Computed values

the reaction Al(N(CH3)2)2* → Al(N(CH3)2)* + N(CH3)2* on Al-terminated θ-CuAl2(001) was studied in harmonic transition-state theory on RPBE//rev-vdW-DF2 (remark: the surface itself rearranges), where its log10 of the forward rate constant in s⁻¹ at 200 °C equals 4.5, its log10 of the forward rate constant in s⁻¹ at 300 °C equals 6.1, its log10 of the forward rate constant in s⁻¹ at 400 °C equals 7.2 and its log10 of the reverse reaction rate per site in s⁻¹ at unit coverages and 300 °C equals 7.8.
the dissociation of adsorbed CH₃CCHC(C)O into adsorbed CH₃CCHCC and O on Mo(321) was studied in harmonic transition-state theory on RPBE//rev-vdW-DF2, where its log10 of the forward rate constant in s⁻¹ at 200 °C equals 7.4, its log10 of the forward rate constant in s⁻¹ at 300 °C equals 8.4, its log10 of the forward rate constant in s⁻¹ at 400 °C equals 9.2 and its log10 of the reverse reaction rate per site in s⁻¹ at unit coverages and 300 °C equals -6.4.
Si (Fd-3m) with Bi on 1.85% of the Si sites (9.2×10²⁰ cm⁻³) (periodic array of neutral dopants, at the undoped r2SCAN lattice, no spin-orbit coupling) was studied in LAK on r2SCAN geometries (remark: the same calculation in HSE06 missed its lab check), where its calculated energy gap change of the dopant-free host with an equal number of excess electrons in a homogeneous neutralizing background equals -0.005 eV, its m*_opt (undoped host + jellium, same electron concentration) equals 0.379 m₀ and its bare plasma frequency ω_p of the dopant-free host with equally many electrons in jellium equals 1.83 eV.
heavily germanium-doped GaN (P63mc, 2.78% of the gallium replaced, 1.2×10²¹ dopant atoms/cm³) (periodic array of neutral dopants, at the undoped r2SCAN lattice, no spin-orbit coupling) was studied in DFT (r2SCAN) (remark: not checked against measurements), where its scattering potential of the dopant for conduction electrons (product of cell volume and r.m.s. matrix element, wave vector change 0.61 Å⁻¹, 1.21 eV from the band edge) equals 70 eV Å³.
Within DFT (PBEsol), randomly placed Si atoms on Ti sites in TiC in Fm-3m (2.9 per 100 lattice sites, or 6% of the Ti sites) is found to have a mass per unit volume of 4.96 g/cc and a (V − V_perfect)/V_perfect at equal number of lattice sites (uncertainty ≥ 0.5 pp) of -0.8 %.
Within LAK on r2SCAN geometries, a Zn atom (bonded to 5 O at 2.00 to 2.15 Å) in amorphous GaZnO_x (Ga/Zn = 2/1) (defect-free, quenched sample 1) (remark: such values missed their lab check; a learned potential made the glass) is found to have a ⁶⁷Zn quadrupole coupling constant (C_Q) of 15.9 MHz.
Within PBE0-D3(BJ)//ωB97X-D3(BJ), gaseous IrCl3(OH) (name: trichloro(hydroxo)iridium) (remark: not checked against measurements) is found to have a vertical ionization energy of 10.31 eV, an adiabatic ionization energy (AIE) of 9.37 eV, a vertical EA of 3.92 eV, an adiabatic electron affinity of 4.08 eV and a first VDE of the corresponding monoanion of 4.25 eV.
the H₂O + Cl → HCl + OH reaction with all species adsorbed on Co/Si-terminated CoSi(100) was studied in harmonic transition-state theory on rev-vdW-DF2 (remark: this method missed its lab check on barriers; only an estimate, as no saddle converged), where its log10 of the forward rate constant in s⁻¹ at 200 °C, per site at unit coverages equals 7.6, its log10 of the forward rate constant in s⁻¹ at 300 °C, per site at unit coverages equals 8.4, its log10 of the forward rate constant in s⁻¹ at 400 °C, per site at unit coverages equals 8.9 and its log10 of the reverse reaction rate per site in s⁻¹ at unit coverages and 300 °C equals 12.1.
Mo_Al in tetragonal TiAlN₂ in I4₁/amd (an ordered alloy) was studied in optB86b-vdW on r2SCAN geometries (remark: not checked against measurements), where its dissolution energy of Mo with elemental bulk Mo and Al as reference states equals 0.99 eV.
Butylphosphonic acid adsorbed on amorphous Al₂O₃ with 7.2 OH/nm² (1.11 nm² cell, gas at 10 Pa) was studied in transition-state theory on optB88-vdW//r2SCAN+rVV10 (remark: not checked against measurements; one patch of a glass that a learned potential made; the slab has a lower form), where its log10 of the fractional coverage of physisorbed or chemisorbed intact molecules in equilibrium with the gas at 250 °C, not counting reactions equals 0.0.
Ru(acac)3 adsorbed on β-Si3N4(0001) with 6.0 NH2 and 6.0 NH per nm² (coverage 0.67 per nm², intact) was studied in HSE06-D3//r2SCAN+rVV10 (remark: not checked against measurements), where its adsorption energy E_ads (negative = exothermic) equals -1.10 eV.
Within TASK on r2SCAN geometries, SnO₂ (tetragonal, P42/mnm) with 4.17% Mo occupancy of the Sn site (1.1×10²¹ cm⁻³) (periodic array of neutral dopants, at the undoped r2SCAN lattice, no spin-orbit coupling) (remark: not checked against measurements) is found to have a mean energy of the majority-spin Mo d level in the conduction band (above the valence band edge) of 3.05 eV, a bottom of the majority-spin Mo d level in the conduction band (above the valence band edge) of 3.04 eV, a top of the majority-spin Mo d level in the conduction band (above the valence band edge) of 3.07 eV, a filling of the majority-spin Mo d level in the conduction band of 0.0 % and a share on Mo of the majority-spin Mo d level in the conduction band of 77 %.
Within B2GP-PLYP-D3(BJ)//ωB97X-D3(BJ), the gas-phase ion-pair dissociation e⁻ + PFBr₂ → PBr₂⁺ + F⁻ + e⁻ (remark: not checked against measurements) is found to have a thermochemical threshold E_th(0 K) of 9.84 eV.
an isolated slab with 2 metal-atom layers built from bulk ferroelectric Pca21 Hf₀.₅Zr₀.₅O₂ in the (100) orientation (polar axis c, Hf and Zr in alternate planes, in-plane lattice relaxed, with areas as cut, bare, faces named by its polarization as cut) was studied in r2SCAN+rVV10 (remark: not checked against measurements; the film left that phase as it relaxed, and what it became depends on the search; the k-mesh can miss a band edge), where its ionization energy (IE) of the surface toward which the polarization points equals 8.66 eV, its IP (P⁻ surface) equals 8.66 eV, its electron affinity (positive polarization face) equals 3.35 eV, its P− surface electron affinity equals 3.35 eV and its calculated energy gap (counting any surface states) equals 5.31 eV.
Within binary-encounter-Bethe (BEB) theory on Hartree-Fock orbitals with an ωB97M-V threshold, gaseous GaMe(SMe) (name: (methanethiolato)(methyl)gallium) (remark: not checked against measurements) is found to have a maximum total electron-impact ionization cross section of 13.0 Å² and an incident electron energy at maximum ionization cross section of 66 eV.
Within DFT (PBEsol), Mg-Nb co-doped wurtzite GaN with 16.7% Mg and 8.33% Nb on the cation sites (stress-free, one quasi-random Ga36Mg8Nb4N48 cell) (remark: not checked against measurements) is found to have an ε_11^S (static, ⊥ c) of 11.12 and a low-frequency dielectric constant for E ∥ c, clamped cell of 12.60.
Within HSE06 on r2SCAN geometries, an O atom (bonded to 4 In at 2.12 to 2.34 Å) in In-Ga-Zn oxide (amorphous, 10:1:1 metal atomic ratio) (defect-free, quenched sample 4) (remark: such values missed their lab check; a learned potential made the glass) is found to have a C_Q(¹⁷O) of 2.45 MHz.
B on Ga's site next to interstitial N in wurtzite GaN in P63mc (in its lowest form at each charge) was studied in DD-r2SCAN (remark: not checked against measurements), where its Ω_rel for q = -1 with E_F at the valence-band maximum equals -0.9 Å³, its relaxation volume at charge -1, Fermi level at the bottom of the conduction band equals -6.9 Å³, its biaxial strain coefficient of the formation energy ((001) plane, tensile strain positive) in charge state -1, Fermi energy at the valence-band maximum equals -44 meV/%, its strain derivative of the defect formation energy for uniaxial stress along [100] (tensile strain positive), charge state -1, E_F at the VBM, minimum over defect orientations equals -76 meV/% and its maximum strain derivative of the defect formation energy over orientations, uniaxial tension along [100], charge state -1, Fermi level at the VBM equals 108 meV/%.
Within r2SCAN + one-dimensional multiphonon theory with HSE06 coupling, C_O in monoclinic Ga₂O₃ (on the O site with 3 Ga neighbours at a mean 1.91 Å, net spin 0 μB at charge +2 and 1 μB at charge +1, in a metastable form at charge +1) (remark: one charge is never the lowest (negative U); such values missed their lab check badly, and real capture can be far faster) is found to have a direct multiphonon-emission cross section for conduction-band electron capture at 300 K, q = +2 of 6.6e-14 cm².
Within DFT (PBEsol), wurtzite GaN with Sr on 12.5% of the cation sites and Hf on 12.5% of the cation sites (stress-free, one quasi-random Ga36Sr6Hf6N48 cell) (remark: not checked against measurements) is found to have a piezoelectrically stiffened longitudinal sound velocity along the c axis of 6.23 km/s.
Within DFT (PBEsol), monoclinic P21/c HfO₂ with 3.12% cation-site Ba doping and 1.56% of O sites vacant for charge compensation (clamped to the polar phase's (111) plane at +1% biaxial strain, in its own lowest orientation, one quasi-random Hf31BaO63 cell) (remark: not checked against measurements) is found to have a shortest pseudocubic lattice parameter of 4.919 Å, a median of the three pseudocubic lattice parameters of 5.090 Å and a maximum pseudocubic lattice parameter of 5.290 Å.
the Σ27 (552)[1-10] symmetric tilt grain boundary in CsCl-type RuAl was studied in DFT (r2SCAN) (remark: not checked against measurements), where its ideal work of separation equals 3.73 J m⁻².
the gas-phase ion-pair formation e⁻ + FeCl2(CO) → FeCl2⁻ + CO⁺ + e⁻ was studied in B2GP-PLYP-D3(BJ)//ωB97X-D3(BJ) (remark: not checked against measurements; spin-contaminated), where its thermochemical threshold E_th(0 K) equals 12.61 eV.
The removal of one surface atom as InBr3(g) on (111) surface of cubic bixbyite In₂O₃, initially clean, following adsorption of 3.4 HBr nm⁻² (1.78 nm² cell) was studied in HSE06//r2SCAN+rVV10 (remark: not checked against measurements; an upper bound), where its ΔE_removal at the most favorable site found, with any ligands drawn from the surface equals 4.04 eV.